Computed values

[ωB97M-V//ωB97X-D3(BJ)] the gas-phase ion-pair formation e⁻ + Hf(NMe2)3(OEt) → Hf(NMe2)3⁺ + OEt⁻ + e⁻ (remark: not checked against measurements): thermochemical reaction threshold ΔE(0 K) = 8.97 eV